{"formula": "SnGe12Si", "sg": "R3m", "xc": "HSE", "calculated E_gap [eV]": 0.21}
{"formula": "W3Ta2NbAl2", "sg": "Pm", "xc": "r²SCAN", "volume [Å³/atom]": 16.3}
{"formula": "Ga5P2As2Sb", "sg": "C2", "xc": "GGA-PBEsol", "volume [Å³/atom]": 22.6}
{"formula": "Mo4W2Nb", "sg": "C2/m", "xc": "SOGGA", "volume [Å³/atom]": 15.6}